First-principles data

compound; space group; system; theory; calculated E_g [eV]
RaAgSF; P4/nmm, #129; (100)-oriented surface, 8.6 Å slab; DFT (PBEsol); 1.56
Rb3K2CuP2; R-3m, #166; -; hybrid DFT (HSE06); 1.60
CaNi4Ga6; P-6m2, #187; -; r2SCAN+rVV10; 0.00
ordered VSnS2.5Se1.5; Cm, #8; 2D sheet, 1 ML; rVV10; 0.00